Simulation summary

compound, symmetry, method, positron lifetime in the perfect crystal [ps]
PdNb2, Fmmm, two-component LDA, 110